RPBE//rev-vdW-DF2 predicts that cyclo[CH2CH2CH2CH2CH2CH2]* → cyclo[CH2CH2CH2CH2CH2CH]* + H* on the Si-terminated C49-TiSi2(021) surface (a < c < b setting) (remark: not checked against measurements) has a ΔEr (each adsorbed species calculated separately) of 0.15 eV. rev-vdW-DF2 gives the band of the bend of GeH bonded to three Si (2 modes per cell) at the reacting site before the step Si-H* + Hf(NEtMe)4 → Si-Hf(NEtMe)3* + HNEtMe on Si0.5Ge0.5(100)-(2×1), with one H on each dimer atom (1.2 nm² cell) (remark: one random arrangement of the alloy) a mean harmonic wavenumber weighted by IR intensity of 541 1/cm. r2SCAN ΔSCF on r2SCAN+rVV10 geometries predicts that a surface Zn atom (bonded to 3 S, and to O of the adsorbate; 0.3 Å below the adsorbate-free surface's top heavy atom) beside intact adsorbed acetic acid on bare zinc-blende ZnS(110) (adsorption density 0.82 nm⁻²) (remark: its lab check passed, but had no case like this; its calibration, in a metal, may not carry over) has a Zn 2p3/2 core-level binding energy (CLBE, from the surface's pre-adsorption vacuum level, aligned to one measured peak) of 1027.12 eV. r2SCAN ΔSCF on HSE06 geometries predicts that a Si atom (bonded to 1 H at 1.48 Å, 2 N at 1.73 to 1.75 Å and 1 Si at 2.41 Å; bonded to the added H; 0.2 Å into the amorphous Si3N4 from the interface) at interstitial H (charge -1; 0.8 Å into the Si from the interface) in a stack of Si3N4 film on the Si(001) substrate (remark: atoms' shifts narrowly missed their lab check; one small model of the interface; the frozen core made Si's shifts 12% too large in test molecules) has a XPS binding-energy shift of Si 2p from the same atom's defect-free value of -1.23 eV. r2SCAN on r2SCAN+rVV10 geometries gives a surface Cu atom (bonded to H and 9 Cu; level with the adsorbate-free surface's top heavy atom; one of 2 alike) beside the adsorbed product of the step N2H4 → NHNH2* + H* (N2H4 dissociates at a bond to H) on bare (111)-oriented copper surface (adsorption density 1.14 nm⁻²) (remark: the product may have lower forms) a Bader effective charge of copper in the ground state of 0.06 e and a final-state Bader charge of Cu, including the core-hole charge of 0.54 e. HSE06 on r2SCAN geometries gives a Zn atom (bonded to 4 O; 2.84 Å from the defect) at interstitial H (charge +1; as a hydroxyl; nearest metals Zn at 2.4 Å, Ga at 2.5 Å, In at 2.7 Å, Zn at 2.8 Å and Zn at 2.9 Å) in amorphous In-Ga-Zn oxide (In:Ga:Zn = 1:2:1) (remark: such values missed their lab check; a learned potential made the glass) a QCC C_Q for Zn-67 of -24.3 MHz. hybrid DFT (HSE06) gives Au migration by the interstitial mechanism in HfSiO4 (space group I41/amd) (path: the lowest for long-range travel along one line, charge -1) (remark: a rival form or path lies close; not checked against measurements) a pressure derivative of the migration barrier, dE_m/dP of 1.6 Å³, a biaxial strain sensitivity of the activation energy for migration, (001) plane, tension positive of -85 meV/%, a minimum strain derivative of the migration barrier over orientations, uniaxial stress along [100] (tensile strain positive) of -107 meV/% and a maximum strain derivative of the migration barrier over orientations, uniaxial stress along [100] (tensile strain positive) of 26 meV/%. RPBE on r2SCAN+rVV10 geometries predicts that Sr adatom on free-standing 1L 1H-MoTe2 with one top-face Te atom exchanged for O (remark: the same calculation in r2SCAN+rVV10 missed its lab check) has an adsorption energy at the most stable site, relative to the isolated atom (positive = bound) of 1.69 eV, a transition-state energy relative to the isolated atom, for passage through the sheet of 1.13 eV, a most favorable site energy, adatom on the perfect sheet as reference of -1.27 eV and an energy relative to an adatom on the pristine sheet at the transition state for passing through of 1.55 eV.